Calculations on the (001) facet of Zr2O9As2 in C2/m (ZrO3-terminated, with OAs beneath, from the bulk band edges) with r²SCAN yield an ionization energy of 6.99 eV.

Calculations on the (111) surface of H5As3O10 in P-1 (ending in H over half a plane of O, half a plane of O and O, from the bulk band edges) with r²SCAN+rVV10 yield an ionization energy of 8.96 eV.

With r²SCAN, we obtain for the (100) facet of Mo2EuTlO8 in P4/nnc (terminated by 2 O, with 2 O and TlEuMo2 beneath) an outer atoms move out from slab middle (O) of 0.01 Å.

With r²SCAN, we obtain for the (010) facet of CuTbS2 in P21/c (Tb-terminated, with S beneath) (remark: 4f levels left out) a tensile surface stress averaged over directions of -1.1 N/m.

With r²SCAN+rVV10, we obtain for the (10-10) facet of magnesium bromide in P-3m1 (Br-terminated, with Mg beneath, from the bulk band edges) an ionization energy of 7.80 eV.

Calculations on O vacancy in SrSc2O4 in Pnma (site 4c at 0.07 0.25 0.57, in the growth that favours it most) with r²SCAN with HSE06 band edges (remark: further charges may be stable) yield a formation energy with Fermi level in mid gap of -1.17 eV.

Calculations on the (11-22) facet of barium calcium carbonate in P321 (O-terminated, with O, O and Ba3C2O4 beneath, from the bulk band edges) with HSE06 yield an ionization energy of 6.57 eV.

Calculations on Ga on Sr's site in SrGaAlS4 in P4/nbm with r²SCAN with HSE06 band edges (remark: further charges may be stable) yield an emission width at 300 K (electron capture at charge +1) of 0.54 eV.